Calculated properties

1. amorphous SiO2 with a surface OH density of 4.1 nm⁻², surface O atom (bonded to Si, and to Si of the adsorbate; 0.4 Å below the adsorbate-free surface's top heavy atom) beside the adsorbed product of the step O-Si(SiCl3)Cl2* + H2O → O-Si(SiCl3)Cl(OH)* + HCl (earlier: Si2Cl6 binds at O-H and loses Cl as HCl; SiCl3 = trichlorosilyl), adsorbed at an areal density of 0.69/nm²: r²SCAN+rVV10 (remark: one small patch, and a learned potential made the glass; the surface is metastable, as it has a lower form; the product may have lower forms) r(O-Si) 1.61 Å, d(O–Si_ads) 1.63 Å